Simulation summary

[LC-ωPBE-D3(BJ)/SMD//B3LYP-D4] the aqueous cleavage of the Si-O bond of Si(CH2OH)(OH)2-OSiH3 (a cluster model of a low-k film or a silane's monolayer) by water, 3 further explicit waters, in pure water, associative path (remark: this method missed its lab check; in ωB97M-V/SMD it lies below a neighboring minimum, so is no barrier from that side): G_rel of the 1st TS (Si–O formation with 2-fold H transfer, 25 °C, separated reactants as reference) = 76.3 kJ mol⁻¹, free energy of the second transition state (Si–O bond breaking and hydrogen transfer) with respect to the isolated reactants at 25 °C = 77.8 kJ mol⁻¹
[r2SCAN-D4/SMD//B3LYP-D4] hydrolytic Ge–N bond cleavage with H3O⁺ in acidic aqueous solution (oxidised germanium nitride surface modelled as a GeF3-NHGe(OH)3 cluster), 3 extra explicit H2O, [etchant] = 1 M, associative pathway (remark: this method missed its lab check; in ωB97M-V/SMD it lies below a neighboring minimum, so is no barrier from that side; probably too high, as the hydronium must stay beside the bond): first transition-state free energy referenced to the reactants at infinite separation (germanium–oxygen bond formation, 25 °C) = 27.4 kJ mol⁻¹, Gibbs free energy of TS3 (H transfer) relative to the separated reactants at 25 °C = -16.6 kJ mol⁻¹
[LC-ωPBE-D3(BJ)/SMD//B3LYP-D4] the aqueous cleavage of the Y-O bond of Y(OH)2(H2O)-OSi(OH)3 (a cluster model of a silicate of Y) by H2O2 (keeping its O-O bond), 3 further explicit waters, etchant at 1 mol/L, a path on which the metal first binds the new group (remark: this method missed its lab check; includes the metal's uptake of water; the metal may hold too few waters; forms with a further bridge, which can be much lower, were left out): activation free energy ΔG‡ from the isolated reactants to TS1 at 25 °C (H transfer with formation of the Y-O bond) = -26.1 kJ mol⁻¹, free energy at 25 °C of the intermediate with the bond unbroken and a new non-aqua ligand on the metal centre, relative to the isolated reactants = -53.4 kJ mol⁻¹, Gibbs free energy of TS2 (Y–O bond cleavage) relative to the separated reactants at 25 °C = -18.2 kJ mol⁻¹, Gibbs free energy change from the separated reactants to the product complex at 25 °C = -31.6 kJ mol⁻¹
[PBE0-D3(BJ)/SMD//B3LYP-D4] HF2⁻-induced cleavage of the Si-C bond of SiF3-CH2Cl in water (cluster model of an as-deposited or plasma-treated low-k film), 3 extra explicit H2O, [etchant] = 1 M, associative pathway (remark: this method missed its lab check; no saddle was found, so a constrained structure stands in for it): first transition-state free energy referenced to the reactants at infinite separation (silicon–fluorine bond formation, 25 °C) = 31.3 kJ mol⁻¹
[ωB97M-V/SMD//B3LYP-D4] In(OH)2(H2O)–PH2 + H3O⁺(aq) (In–P acid hydrolysis, InP cluster model), microsolvated by 3 additional H2O, c(etchant) = 1 mol/L, bond hydrolysis (remark: this method missed its lab check; includes the metal's uptake of water; the metal may hold too few waters): ΔG‡(TS1) vs. separated reactants, 3 H transfers, 25 °C = 52.2 kJ mol⁻¹, ΔG(separated reactants → intermediate) at 25 °C (bond intact, no new groups on the metal other than aqua ligands) = -10.1 kJ mol⁻¹, Gibbs free energy change from the separated reactants to the product complex at 25 °C = -15.3 kJ mol⁻¹
[LC-ωPBE-D3(BJ)/SMD//B3LYP-D4] wet OH⁻ etch of the Si-O bond of SiF3-OAl(OH)3⁻ (Al-silicate cluster), 3 extra explicit H2O, [etchant] = 1 M, associative pathway (remark: this method missed its lab check; in ωB97M-V/SMD it lies below a neighboring minimum, so is no barrier from that side; continuum solvation is poor at so high a charge; includes the metal's uptake of water; the metal may hold too few waters; forms with a further bridge, which can be much lower, were left out): first transition-state free energy referenced to the reactants at infinite separation (silicon–oxygen bond formation, 25 °C) = 43.3 kJ mol⁻¹, free energy of the second transition state (2 hydrogen transfers) with respect to the isolated reactants at 25 °C = 35.5 kJ mol⁻¹, TS5 Gibbs free energy w.r.t. reactants at infinite separation (H transfer, 25 °C) = 8.2 kJ mol⁻¹
[DLPNO-CCSD(T)/CBS//B3LYP-D4 plus ωB97M-V/SMD solvation] wet-etch step in which aqueous H3O⁺ breaks the Si-Br bond of Si(SiH3)3-Br (a model cluster for silicon previously etched with a halogen) by acid hydrolysis, 1 extra explicit H2O, 1 M etchant, associative mechanism (remark: this method missed its lab check; no saddle was found, so a constrained structure stands in for it; with so few waters the separated reactants lie too high, so the etchant seems too reactive): first transition-state free energy referenced to the reactants at infinite separation (silicon–oxygen bond formation, 25 °C) = 83.7 kJ mol⁻¹, Gibbs free energy of TS2 (Si–Br bond cleavage) relative to the separated reactants at 25 °C = 124.4 kJ mol⁻¹
[ωB97M-V/C-PCM//B3LYP-D4] aqueous cleavage of the Si-Si bond of SiF3-SiH2PH2 (a cluster model of phosphorus-doped silicon) by HF2⁻, 3 extra explicit H2O, [etchant] = 1 M, associative pathway (remark: this method missed its lab check; no saddle was found, so a constrained structure stands in for it): first transition-state free energy referenced to the reactants at infinite separation (silicon–fluorine bond formation, 25 °C) = 34.4 kJ mol⁻¹